DFT results

Compound  Symmetry  System  Theory  Remark  Result
InP  -  phosphorus antisite on the indium site complexed with a phosphorus antisite on the indium site (P$_\text{In}$–P$_\text{In}$), charge +2, Cs symmetry, local vibrational mode: the 8th highest of 12 found about its light atoms, in a phonon gap  r2SCAN meta-GGA  the defect has a further local mode, which wasn't calculated; further local modes may be missing; may depend on the cell's size and k-points  modal kinetic energy fraction (one P at 2.23 Å from the defect P) 0.21; share of the mode's kinetic energy on the defect's P with the longer distance to its nearest P 0.15; fraction of the mode's kinetic energy on the defect P whose nearest-P distance is the shorter 0.12; fraction of the mode's kinetic energy on one P atom 2.25 Å from the defect P (larger fraction of 2 such atoms) 0.11; fraction of the mode's kinetic energy on one P atom 2.28 Å from the defect P (larger fraction of 2 such atoms) 0.05; mode KE fraction on a P neighbor at 2.25 Å from the defect P (lower value of 2 such neighbors) 0.05
zinc-blende Si$_{0.5}$Ge$_{0.5}$  -  boron at the germanium position complexed with antimony at the silicon position (B$_\text{Ge}$–Sb$_\text{Si}$), an ordered alloy, charge 0, C3v symmetry, local vibrational mode: the 3rd highest of 3, 2-fold degenerate, in a phonon gap  r2SCAN meta-GGA  -  fraction of the mode's kinetic energy on a Si atom 2.09 Å from the defect's B atom (largest fraction among 3 such atoms) 0.17; kinetic energy fraction of the mode localized on the 2nd largest contributor of the 3 Si neighbors at 2.09 Å from the defect B 0.17; 3rd highest kinetic energy distribution (KED) fraction among the 3 silicon atoms 2.09 Å from the defect's boron 0.17; fraction of the mode's kinetic energy localized on the defect's B atom 0.12; largest single-atom fractional contribution to the kinetic energy of the mode among 3 nearby germanium atoms 0.04; normalized kinetic energy distribution (KED) weight of the Ge atom contributing 2nd most to the mode out of 3 nearby 0.04
GaN  -  boron at the gallium position complexed with a nitrogen self-interstitial (B$_\text{Ga}$–N$_\text{i}$), charge +3, Cs symmetry, local vibrational mode: the highest of 13, shared by the defect's N and B  r2SCAN meta-GGA  -  fraction of the mode's kinetic energy localized on the defect's N atom 0.61; fraction of the mode's kinetic energy localized on the defect's B atom 0.23; kinetic energy distribution (KED) fraction of the mode for N at 1.32 Å from the defect N (higher-share atom of 2) 0.08; mode localization by kinetic energy fraction on the more weakly participating of 2 N neighbors 1.32 Å from the defect's N 0.08; inclination to the c axis of the motion of the nitrogen atom in the defect 54 °
alpha-quartz GeO$_{2}$  P3$_{1}$21  aluminum at the germanium position complexed with interstitial hydrogen (Al$_\text{Ge}$–H$_\text{i}$), charge 0, C1 symmetry, local vibrational mode: the 2nd highest of 6, a bend or wag of H across its bond to O  r2SCAN meta-GGA  -  fraction of the mode's kinetic energy localized on the defect's H atom 0.90; fraction of the mode's kinetic energy on one O atom 0.98 Å from the defect H atom 0.08; inclination to the c axis of the motion of the hydrogen atom in the defect 60 °
A-type La$_{2}$O$_{3}$  -  carbon at the lanthanum position (C$_\text{La}$), charge +1, at a 4-fold site of O, 4-fold site of O and a 4-fold site of O, C1 symmetry, local vibrational mode: the 6th highest of 6, mostly of atoms other than the defect's C  r2SCAN meta-GGA  the structure may be metastable in r2SCAN  fraction of the mode's kinetic energy on one O atom 1.31 Å from the defect C atom 0.38; proportion of the vibrational mode's kinetic energy carried by an O neighbour 1.30 Å away from the C of the defect (greater share of 2 such neighbours) 0.30; fractional contribution to the mode's kinetic energy from the smaller contributor of 2 oxygen atoms 1.30 Å from the defect's carbon 0.25; fraction of the mode's kinetic energy localized on the defect's C atom 0.07
monoclinic HfO$_{2}$  -  calcium at the hafnium position complexed with nitrogen at the oxygen position (Ca$_\text{Hf}$–N$_\text{O}$), charge +3, at a 3-fold site of O, C1 symmetry, local vibrational mode: the highest of 2  r2SCAN meta-GGA  the structure may be metastable in r2SCAN  fraction of the mode's kinetic energy localized on the defect's N atom 0.67; fraction of the mode's kinetic energy on one O atom 1.39 Å from the defect N atom 0.17; fraction of the mode's kinetic energy on one O atom 1.42 Å from the defect N atom 0.11; fraction of the mode's kinetic energy on one O atom 1.46 Å from the defect N atom 0.04
wurtzite ZnO  P63mc  S on O's site next to a vacancy of Zn, charge -2, Cs symmetry, local vibrational mode: the 3rd highest of 4 found about its light atoms, mainly a stretch of Zn-S, in a phonon gap  r2SCAN meta-GGA  -  modal KE fraction (nearby Zn, 4th highest value of 4) 0.02; inclination to the c axis of the motion of the sulfur atom in the defect 30 °
HfSiO$_{4}$  I4$_{1}$/amd  boron at the silicon position complexed with titanium at the hafnium position (B$_\text{Si}$–Ti$_\text{Hf}$), charge -1, C2v symmetry, local vibrational mode: the 4th highest of 4, mostly of atoms other than the defect's B, in a phonon gap  r2SCAN meta-GGA  -  proportion of the vibrational mode's kinetic energy carried by an O neighbour 1.52 Å away from the B of the defect (greater share of 2 such neighbours) 0.27; fractional contribution to the mode's kinetic energy from the smaller contributor of 2 oxygen atoms 1.52 Å from the defect's boron 0.27; proportion of the vibrational mode's kinetic energy carried by an O neighbour 1.48 Å away from the B of the defect (greater share of 2 such neighbours) 0.17; fractional contribution to the mode's kinetic energy from the smaller contributor of 2 oxygen atoms 1.48 Å from the defect's boron 0.17; fraction of the mode's kinetic energy localized on the defect's B atom 0.05
2H-WS$_{2}$  P6$_{3}$/mmc  nitrogen at the sulfur position (N$_\text{S}$), 2H polytype, at the measured lattice, charge -1, C3v symmetry, local vibrational mode: the highest of 3  r2SCAN meta-GGA  -  fraction of the mode's kinetic energy localized on the defect's N atom 0.90; inclination to the c axis of the motion of the nitrogen atom in the defect 2 °
m-ZrO$_{2}$  -  magnesium at the zirconium position complexed with nitrogen at the oxygen position (Mg$_\text{Zr}$–N$_\text{O}$), charge +3, at a 3-fold site of O, C1 symmetry, local vibrational mode: the 2nd highest of 3, mainly a stretch of O-N  r2SCAN meta-GGA  -  fraction of the mode's kinetic energy localized on the defect's N atom 0.62; fraction of the mode's kinetic energy on one O atom 1.27 Å from the defect N atom 0.29; fraction of the mode's kinetic energy on one O atom 1.26 Å from the defect N atom 0.07
GaAs  -  arsenic antisite on the gallium site complexed with nitrogen at the arsenic position (As$_\text{Ga}$–N$_\text{As}$), charge 0, C3v symmetry, local vibrational mode: the highest of 2, 2-fold degenerate  r2SCAN meta-GGA  -  fraction of the mode's kinetic energy localized on the defect's N atom 0.92; fraction of the mode's kinetic energy on a Ga atom 1.92 Å from the defect's N atom (largest fraction among 3 such atoms) 0.03; kinetic energy fraction of the mode localized on the 2nd largest contributor of the 3 Ga neighbors at 1.92 Å from the defect N 0.03; 3rd highest kinetic energy distribution (KED) fraction among the 3 gallium atoms 1.92 Å from the defect's nitrogen 0.03
corundum (Al$_{2}$O$_{3}$)  -  carbon at the aluminum position complexed with lanthanum at the aluminum position (C$_\text{Al}$–La$_\text{Al}$), charge 0, C1 symmetry, local vibrational mode: the 2nd highest of 3  r2SCAN meta-GGA  -  fraction of the mode's kinetic energy localized on the defect's C atom 0.49; fraction of the mode's kinetic energy on one O atom 1.34 Å from the defect C atom 0.28; fraction of the mode's kinetic energy on one O atom 1.33 Å from the defect C atom 0.19; inclination to the c axis of the motion of the carbon atom in the defect 24 °
cubic Y$_{2}$O$_{3}$  Ia$\bar{3}$  fluorine at the oxygen position complexed with silicon at the yttrium position (F$_\text{O}$–Si$_\text{Y}$), charge 0, C1 symmetry, local vibrational mode: the highest of 3  r2SCAN meta-GGA  -  fraction of the mode's kinetic energy localized on the defect's Si atom 0.38; proportion of the vibrational mode's kinetic energy carried by an O neighbour 1.70 Å away from the Si of the defect (greater share of 2 such neighbours) 0.31; fractional contribution to the mode's kinetic energy from the smaller contributor of 2 oxygen atoms 1.70 Å from the defect's silicon 0.12; fraction of the mode's kinetic energy on one O atom 1.71 Å from the defect Si atom 0.12; displacement angle θ relative to ⟨111⟩ (defect Si) 11 °